DFT results

AlAuFeTa (F-43m) by LDA (remark: not the ground state) => E_form -0.1 eV per atom
NbZrAs₂ (P-6m2) by PET-OMat-S (machine-learned potential) (remark: without LO-TO splitting) => highest-frequency Γ mode without LO–TO splitting 262 1/cm
RhRbTe₂ (R-3m) by r²SCAN => frequency of the lowest Γ-point optical mode (negative values denote imaginary frequencies) 63.35 1/cm, lattice thermal conductivity at 300 K, averaged over x, y and z 2.878 W/mK, lattice thermal conductivity κ⊥ (normal to c) at 300 K 3.583 W/mK, lattice thermal conductivity in the c direction at 300 K 1.467 W/mK, mean κ_lat of the monoisotopic crystal at T = 300 K 2.900 W/mK
Cd₂SiS₄ (I-42m) by r2SCAN+D3(BJ)-ATM => E_form -0.9 eV per atom